| formula | symmetry | system | method | remark | formation energy [eV] |
|---|---|---|---|---|---|
| tetragonal La2AgCu3Al4 | P-4m2 | neutral Cu(Al) defect (site 3 of 3), 30-atom cell, from the pure elements | HSE | doubtful: it includes the strain energy of another functional's geometry | 0.97 |
| tetragonal TiPd14Sn | P4/mmm | neutral V(Pd) defect (site 1 of 5), 32-atom cell, from the pure elements | SevenNet-0 (machine-learned potential) | - | 1.21 |
| Ta5C2N3 | P-6m2 | neutral N vacancy (site 2 of 2), 40-atom cell, from the pure elements | r²SCAN | - | 4.65 |
| monoclinic ordered In0.6Al0.4Sb | Cm | neutral V(Sb) defect (site 2 of 5), 30-atom cell, from the pure elements | PET-MAD-S 1.6 (machine-learned potential) | - | 2.65 |